Calculated properties

At the r2SCAN meta-GGA level, AuAl [P213] shows a magnetic moment of 0.0 μB/atom.
According to r²SCAN+rVV10, TcIn15Al16Sb31Te [Cm] (remark: the magnetic order is undecided) has a magnetic moment of 0.0 μB/atom.
At the r²SCANh level, cubic CdO2 [Pa-3] shows a magnetic moment of 0.0 μB/atom.
At the r²SCAN+rVV10 level, Zn26SnTe27 [Cm] shows a magnetic moment of 0.0 μB/atom.
According to r²SCAN+rVV10, BaYbS2 [R-3m] has a magnetic moment of 0.0 μB/atom.
According to r²SCANh, Nb3Ir2PtAl2Sb [I-4m2] has a magnetic moment of 0.0 μB/atom.
At the HSE06+D3 level, Zn9O8(OH)F [P21] shows a magnetic moment of 0.0 μB/atom.
According to r²SCAN+U, Ba2Cu(AsO4)2 [C2/m] has a magnetic moment of 0.0 μB/atom.